DFT results

## Co2PtPd (110) (P4/mmm), film 9.3 angstroms in thickness
HSE06 results
remark: doubtful: the cells may be in different spin or electronic states, so their differences needn't come from the stated change
work function: 4.7 eV

## NbCrS5 (P21/m), 2D slab, 1L
r2SCAN+rVV10 results
work function: 5.2 eV

## NbPt2 (Immm), (110) surface, 11.4 Å film
r2SCAN+SOC results
work function: 4.9 eV

## BaCaZn2Sn2 (11-20) (P-3m1), film 7.0 angstroms in thickness
optPBE-vdW results
work function: 3.9 eV

## Ti3In, (001) film, about 10 Å thick ({10-10} on the underlying hexagonal axes), with Tl for the outermost In
r²SCAN results
work function: 4.1 eV

## CrN2 (11-20) (P-6m2), film 5.4 angstroms in thickness
r2SCAN+rVV10 results
remark: doubtful
work function: 3.5 eV

## Sr2Au (Pnnm), (001) surface, 6.7 Å film
HSE06 results
work function: 2.7 eV

## SrPd2Si2 (100) (I4/mmm), film 10.7 angstroms in thickness
PBEsol results
work function: 3.8 eV

## MgLa2Zn (Fm-3m), (110) surface, 13.4 Å film
HSE06 results
work function: 3.3 eV

## RhAs, film with its surfaces parallel to the (100) planes, about 11 Å thick, with antimony in place of the outermost arsenic
LDA results
work function: 4.7 eV

## LaPdSn (001) (Pnma), film 11.9 angstroms in thickness
PBEsol results
work function: 3.0 eV

## YScSb2, film with its surfaces parallel to the (001) planes, t_film ≈ 8 Å, surface ∥ parent {110}_cubic
PBEsol results
work function: 4.0 eV

## Ni2CuIn2 (P3m1), (11-20) surface, 8.4 Å film
r²SCAN results
work function: 4.4 eV

## Ir3Pt (110) (P4/mmm), film 7.7 angstroms in thickness
r²SCAN results
work function: 5.6 eV

## V5Ir4Pt (P4/mmm), (101) surface, 10.7 Å film
PBEsol results
work function: 4.4 eV

## UV2O6 (11-20) (P-31m), film 4.9 angstroms in thickness
PBEsol+SOC results
remark: doubtful
work function: 4.8 eV

## Hf6Sn2Ge (10-10) (P-62m), film 13.1 angstroms in thickness
SG4 results
work function: 3.9 eV

## Y2PtSi (001) (P21/m), film 21.9 angstroms in thickness
r²SCAN results
work function: 2.3 eV

## Nb2C (P-3m1), (11-20) surface, 6.2 Å film
r²SCAN results
work function: 3.3 eV

## ZnSn2Bi (R3m), (11-20) surface, 8.7 Å film
sX-LDA results
work function: 4.3 eV

## Mg2AuAg (Fm-3m), (110) surface, 9.2 Å film
LDA results
work function: 4.4 eV

## D019 Fe3Ga (10-10), film 8.8 angstroms in thickness
HSE06 results
remark: doubtful
work function: 4.5 eV

## Ta4AlGe (100) (I422), film 12.5 angstroms in thickness
HSE06 results
work function: 3.7 eV

## Ti4C (10-11) (R-3m), film 7.7 angstroms in thickness
PBEsol results
work function: 3.3 eV